Computed values

Compound  Symmetry  System  Functional  Remark  Result
CrIrGa2  Fm-3m  (110) surface, 10.7 Å film  DFT-HSE06  doubtful: it includes the strain energy of another functional's geometry  surface energy per unit area 1.1 J/m2
Sc₆S₅  C2/m, no. 12  -  DFT-HSE06  -  E_f -1.9 eV atom⁻¹
Cd5S3Te2  R3m  (11-20) surface, 8.6 Å film  DFT-r2SCAN  -  surface energy per unit area 0.3 J/m2
rock salt neptunium monosulfide(110) surface  -  9.6 Å slab  DFT (LDA)  -  electron work function 3.0 eV
CaPbSn₂O₆  Amm2, no. 38  neutral Pb on the Sn site, supercell size: 30 atoms  DD-r2SCANH  -  calculated maximum gap around the Fermi energy 3.685 eV; calculated E_gap (HOMO-LUMO) 3.685 eV
Ta₃Al₂C  P4₁32, no. 213  B substitutional on C, 1 in every 4 substituted  SCAN+rVV10  -  substitutional energy 0.6 eV
ZnInSn(110) surface  F4̄3m, no. 216  9.3 Å slab  DFT-HSE06  doubtful: it includes the strain energy of another functional's geometry  surface energy per unit area 0.5 J/m2
O1-nickel dioxide  -  -  SOGGA  -  calculated maximum gap around the Fermi energy 0.776 eV; calculated E_gap (HOMO-LUMO) 0.776 eV